DFT results

| compound | system | theory | remark | mean NN distance dNN of N [angstrom] | magnitude of the N off-centring from the lattice site [angstrom] | mean bond distance between the atom to be replaced and its first neighbours in the perfect host crystal [angstrom] |
|---|---|---|---|---|---|---|
| CdTe (F-43m) at a substitutional N doping level of 4.5×10²⁰ cm⁻³ (Te-site dopant fraction x = 3.12%) | ordered array of neutral impurities with -43m local symmetry, at the pure host's r2SCAN+rVV10 lattice parameters | r2SCAN | not checked against measurements | 2.186 | 0.00 | 2.822 |